Simulation summary

Within r2SCAN, CdSe (space group F-43m, No. 216) ([100] tensile deformation with full transverse and shear relaxation) (remark: past the first instability in r2SCAN) is found to have a shortest Cd-Se distance (among the unstrained crystal's neighbours, at the highest stress) of 2.94 Å and a longest Cd-Se distance (among the unstrained crystal's neighbours, at the highest stress) of 2.94 Å.